Computed values

formula & symmetry & case & lab value & method & remark & result \\
\hline
CdBe2Te3 & Cc & - & - & the RPA on the rivals' mixture (on r2SCAN's orbitals) & - & E_RPA(compound) − E_RPA(competing phases) 33 meV atom⁻¹ \\
KC6 & P6/mmm & - & - & DFT (r2SCAN) & - & shear elastic modulus 74 GPa; Young modulus 183 GPa \\
MgTiSb2O8 & Cmm2 & - & - & DFT (r2SCAN) & - & ΔHf -2.3 eV per atom \\
AlSi4C4N & Cmc2_1 & - & - & hybrid DFT (HSE06) & - & ΔHf -0.5 eV per atom \\
Ag6Cd3Sb4Se9S3 & R3 & - & - & DFT (r2SCAN) & - & atomic volume 25 Å³/atom \\
Au2In3 & P63/mmc & - & - & linear response in r2SCAN & - & electron-phonon interaction constant λ 0.49 \\
LaSbSiO6 & P312 & - & - & hybrid DFT (HSE06) & - & ΔHf -2.6 eV per atom \\
Ba2CuO3 & Immm & - & - & r2SCAN+U, with PBEsol+U's ε∞ & - & highest zone-centre vibrational frequency including the LO shift 530 cm^-1 \\
Zn2Al7Zr21N33 & Cm & - & - & DFT (r2SCAN) & - & magnetization M 0.0 Bohr magnetons per atom \\
Sr2Ag2Hg2Nb3O10 & Cmmm & - & - & r2SCAN+rVV10, for the best-conducting or the mean polarisation & - & interband onset energy (interband ε₂ = 1, best-conducting or average polarisation) 0.45 eV; lowest plasmon energy (best-conducting or mean polarization) 2.18 eV \\
In3Al2BiSb4 & R3m & - & - & r2SCAN+rVV10 & - & atomic volume 33 Å³/atom \\
Mg2SnAs2Se & I-4m2 & - & - & DFT (r2SCAN) & - & computed energy band gap 0.9 eV \\
GdTa7O19 & P-6c2 & - & - & DFT (r2SCAN) & - & ΔHf -3.2 eV per atom \\
Li3AlAs2 & I-42d & - & - & DFT (r2SCAN) & - & ΔHf -0.8 eV per atom \\
InPb2Bi(111) surface & P4/mmm & - & - & r2SCAN+rVV10 & - & work function φ 4.0 eV \\
Cd5Se4S(10-11) surface & P3m1 & - & - & r2SCAN+rVV10 & perhaps lowered by a distortion & γ_surf 0.5 J/m2 \\
Ga3AlN4 & I-42m & - & - & hybrid DFT (HSE06) & - & κph(300 K) along a from HSE06 Boltzmann transport calculations 123.08 W/m-K; κ_lat along the b axis at 300 K from the phonon Boltzmann equation in HSE06 123.08 W/m-K; c-axis κl at T = 300 K obtained by solving the BTE at the HSE06 level 120.81 W/m-K; mean free path above which phonons carry half of the heat at 300 K (Boltzmann transport, HSE06) 388.7 nm; isotopically pure mean κL at 300 K (HSE06, BTE) 133.32 W/m-K; proportion of heat-carrying phonon scattering due to 4-phonon interactions at 300 K (Peierls-Boltzmann equation, HSE06 hybrid functional) 2.5 % \\
Sc(C2H3O3N2)(OH)F & Cc & - & - & hybrid DFT (HSE06) & - & atomic volume 10 Å³/atom \\
RuOs3Al12 & P-6m2 & - & - & hybrid DFT (HSE06) & - & ΔHf -0.6 eV per atom \\
Li2Lu2CO2 & R-3m & - & - & HISS & - & computed HISS band gap 1.60 eV; offset of the lowest direct gap above the band gap calculated with HISS 0.30 eV \\
BaMgMn2O6 & P-31m & temperature: 300 & - & Boltzmann equation in the hybrid HSE06 & without scattering by spins & HSE06-BTE ⟨κl⟩ at 300 K 11.69 W/m-K; smallest eigenvalue of the HSE06 κl tensor at 300 K 3.66 W/m-K; lattice thermal conductivity anisotropy κ_max/κ_min at 300 K (HSE06) 4.3 \\
Sn4GeSi3 & P-43m & (211) surface & - & DFT (r2SCAN) & may be polar & γ_surf 1.0 J/m2 \\
α-GeS & - & - & density 4.24 g/cm³ (orthorhombic, single crystal, calculated from X-ray cell) & r2SCAN+D4 & - & ρ_calc 3.99 g cm⁻³; formation energy ΔEcp relative to the most competing phases 32 meV atom⁻¹ \\
Fe4RuSi5(100) surface & Pmma & ISPIN = 1 & - & DFT (PBEsol) & - & γ_surf 1.9 J/m2 \\